Simulation summary

## amorphous SiO2 with 4.1 OH per nm², C atom (in a molecule with no bond to the surface; bonded to 2 H and 2 C; one of 2 alike) of intact adsorbed 3-hexyne, coverage 0.69 per nm²
r2SCAN ΔSCF on r2SCAN+rVV10 geometries results
remark: its lab check passed, but had no case like this; one small patch, and a learned potential made the glass; the surface is metastable, as it has a lower form
C 1s XPS binding energy referred to the vacuum level of the surface before adsorption and calibrated to a single measured peak: 291.14 eV